Simulation summary

Crystal; System; Functional; Remark; Change in adsorbate binding energy from the clean surface (positive = weakened, negative = strengthened) [eV]
COOH on EtCp-precovered Rh(111) (1.9 EtCp/nm²); slab cell with a surface area of 1.57 nm²; rev-vdW-DF2; "this method missed its lab check on clean surfaces; the clean surface's cell may differ in width"; -0.05
SiH3Cl on the N(CH3)2-modified TaSi2(10-12) slab (silicon termination, initial N(CH3)2 surface density 3.9 per nm²); slab cell with a surface area of 1.53 nm²; optB88-vdW//rev-vdW-DF2; "the same calculation in rev-vdW-DF2 missed its lab check on clean surfaces; a pose with a barely broken bond is lower; an adsorbed state may be short-lived; it may split as it lands; it binds differently on the clean surface"; 0.39
CH3CHOH adsorbed on Mo(110) precovered with 1.7 PhEt per nm²; 1.75 nm² cell, PhEt: ethylbenzene; optB88-vdW//rev-vdW-DF2; "the same calculation in rev-vdW-DF2 missed its lab check on clean surfaces; the search may have missed a lower arrangement of the layer; the clean surface's cell may differ in width"; 0.20
CH2CH2OH on Ru(0001) precovered with C7H11 (2,4-dimethylpentadienyl) at 1.3 per nm²; 1.59 nm² cell, dmpd: 2,4-dimethylpentadienyl; optB88-vdW//rev-vdW-DF2; "the same calculation in rev-vdW-DF2 missed its lab check on clean surfaces; the clean surface's cell may differ in width"; 0.06